DFT results

α-cristobalite SiO$_{2}$(101) with 4.9 single Si-OH groups per nm², reaction O-SiMe3* + ZrCp(NMe2)3 → O-Zr(C5H5)(NMe2)2* + SiMe3(NMe2) (inhibitor's displacement; following O-H* + SiMe3(NMe2) → O-SiMe3* + HNMe2; the grafted Si is bonded to one O of the surface), 1.63 nm² slab cell by ωB97M-V//r2SCAN+rVV10 (remark: not checked against measurements; includes a rearrangement after desorption) -> desorption energy E$_{des}$ (gaseous product) -0.74 eV
H-saturated Si(100)-(2×1) dimer surface, one H per dimer atom, reaction Si-H* + Ir(acac)3 → Si-Ir(acac)2* + Hacac (ligand exchange on a hydrogen-ended surface), 1.18 nm² slab cell by HSE06-D3(BJ)//r2SCAN+rVV10 (remark: not checked against measurements) -> desorption energy E$_{des}$ (gaseous product) 0.85 eV